amorphous InGaZnO4 (cooled at 3 K/ps), In atom (bonded to 5 O; 3.51 Å from the defect) at interstitial H (charge -1; as a hydroxyl; nearest metals In at 2.5 Å, In at 2.5 Å, In at 2.7 Å, Zn at 2.8 Å and Zn at 2.8 Å) by r²SCAN (remark: such values missed their lab check, which had only other elements; a learned potential made the glass; it may ionize in a larger cell; metals trap two of the electrons, and in HSE06 such forms are almost never as stable as charge +1; includes a lasting rearrangement of the glass; the sign means little, as η is near 1) -> quadrupole coupling C_Q of ¹¹⁵In 303 MHz, field-gradient asymmetry η 0.97
amorphous SiO2 with 4.1 Si-CH3 per nm², C atom (in a molecule with no bond to the surface; bonded to N and 2 C; C-N 1.38 Å, C-C 1.40 to 1.41 Å) of intact adsorbed benzotriazole, coverage 0.69 per nm² by PBEsol ΔSCF on r2SCAN+rVV10 geometries (remark: not checked against measurements; one small patch, and a learned potential made the glass) -> core-level C 1s binding-energy shift (relative to C bonded to N and 2 C in gaseous benzotriazole, 1.38, 1.40 and 1.41 Å from its heavy neighbours) -1.26 eV
thermal ALD of RhSi on Si-terminated MnP-type RhSi(011) (axes b < a < c) from Rh(C2H4)2Cp, then SiH3CH3, doses: 10 Pa for 2 s then 100 Pa for 10 s, with 5 s purges by a mean-field microkinetic model on RPBE//rev-vdW-DF2 (worse than guessing on published processes) (remark: this model missed its lab check; the model has no sink for the precursor's carbon, so any that stays limits growth; no growth of RhSi, with solid C favoured; that may be false, as this functional puts deposition too far uphill; not yet steady) -> net Rh growth per cycle (100 °C) 0.00 atoms/nm², net Si growth per cycle (100 °C) 0.010 atoms/nm²
gas-phase negative ion formation via e⁻ + CoH2F → CoHF⁻ + H by B2GP-PLYP-D3(BJ)//ωB97X-D3(BJ) (remark: not checked against measurements; a ground state's spin is unsure; a species has a lower, rearranged form; spin-contaminated) -> thermochemical threshold energy at 0 K -0.73 eV
abstraction MoBr4(g) + H(g) → MoBr3(g) + HBr(g) by r2SCAN-D4//ωB97X-D3(BJ) (remark: the same calculation in ωB97M-V missed its lab check on activation energies) -> activation enthalpy at 298 K (from separated reactants, quartet path) -11.9 kJ/mol
InP in F-43m, Sb on In's site at the intrinsic stacking fault on (111), charge 0 by r2SCAN (VASP) (remark: not checked against measurements) -> segregation energy (on the site nearest the fault plane, negative if bound) -0.103 eV, change in the fault energy per 1% of sites (of the In sites, estimated for a dilute random solution) -1.8 mJ/m²
(0001) surface of GaN with hydrogen coverage outside the reaction site and a single scandium atom in the nearest like top-layer position not bonded to that site, reaction CH3* + H* → CH4(g) (recombinative desorption) at two neighbouring top atoms (Ga-CH3 and Ga-H), θ(H) = 3/4, in-plane cell area 1.05 nm² by r2SCAN+rVV10 (remark: not checked against measurements; the surface rearranged as it relaxed) -> reaction energy (to the separated products) 3.17 eV, reaction energy (to the adsorbed products, before desorption) 3.08 eV, desorption energy of the gaseous product 0.08 eV
an O vacancy with added 2 H near the interface of amorphous Al2O3 on bixbyite In2O3(001), 0.0 Å into the bixbyite In2O3 from interface 1 by r²SCAN (remark: one site in one model; one charge is only metastable; the passivant doesn't stay bonded at the defect; its depth differs with its charge; the same calculation in HSE06 missed its lab check) -> transition level above valence band of bixbyite In2O3 (+3/+2) -0.34 eV
Si in Fd-3m, cleavage through a sheet of interstitial H in the (111) plane, 15.61 H per nm² or 2 per primitive cell of the plane, neutral cell, cut between atomic planes 2.36 Å apart by r²SCAN (remark: the guests by themselves already part the crystal) -> rigid separation energy (at a rigid opening of 2.2 Å) 0.003 J/m², rigid separation energy (rigidly separated, far apart) 0.005 J/m²
gas-phase reaction TeH(NiPr2) → TeH2 + iPrN=CMe2 by ωB97M-V//PBE0-D3(BJ) in PySCF (remark: not checked against measurements) -> reaction enthalpy at 298 K 10.6 kJ/mol
otherwise bare Y2O3(111) slab in the bixbyite structure carrying 3.1 adsorbed HF per nm², A = 1.94 nm² per surface cell by r2SCAN+rVV10 (remark: from a provisional projection) -> mean H-O ICOHP (added H bonded to 1 O) -9.37 eV, mean H-O bond order ICOBI (added H bonded to 1 O) 0.83
chlorine substituting for sulfur in a free-standing 2H Janus WSSe single layer by HSE (remark: such values missed their lab check) -> transition level above valence band (+1/0) 1.52 eV, transition level below conduction band (+1/0) 0.72 eV, transition level relative to the vacuum level (+1/0) -4.30 eV, transition level above valence band (0/-1) 2.37 eV, transition level below conduction band (0/-1) -0.13 eV, transition level relative to the vacuum level (0/-1) -3.45 eV